DFT results

According to PBEsol+SOC, a (001)-oriented film of Al (aluminium) (approximately 10 Å thick, with In on the outermost Al sites) has a DOS within ~0.2 eV of E_F of 0.431 states/eV per atom.
At the DFT (PBEsol) level, a Ti₄C₃N(11-20) slab (R-3m, No. 166) (t_film = 7.6 Å) shows a DOS within ~0.2 eV of E_F of 0.335 states/eV per atom.